## Ni₂PdGe₄ (space group R-3m, No. 166)
DFT-HSE06 results
electronic density of states near the Fermi level (within about 0.2 eV): 0.254 states/eV per atom

## Cu₂AgSbTe₄ (space group I-42m, No. 121), 4 GPa
optB86b-vdW results
electronic density of states near the Fermi level (within about 0.2 eV): 0.181 states/eV per atom

## Pt₆VTa (space group Cmmm, No. 65)
DFT-HSE06 results
electronic density of states near the Fermi level (within about 0.2 eV): 0.408 states/eV per atom
spin polarization near E_F: 22.22 %
maximum site-projected spin moment: 1.829 μ_B

## Ba2CaAl (space group P4/mmm), on the lattice of Sr2CaAl
PBEsol+SOC results
electronic density of states near the Fermi level (within about 0.2 eV): 0.885 states/eV per atom